DFT results

low-density amorphous InGaZnO4 (4.75 g/cm³), O atom (bonded to 1 In and 2 Ga; 3.74 Å from the defect) at interstitial H (charge -1; as H on metal; nearest metals Zn at 1.7 Å, In at 2.1 Å, Zn at 2.9 Å, In at 2.9 Å and Ga at 3.3 Å) by LAK on r²SCAN geometries (remark: such values missed their lab check; a learned potential made the glass; usually not the lowest form at this charge) → quadrupole coupling C_Q of ¹⁷O 4.94 MHz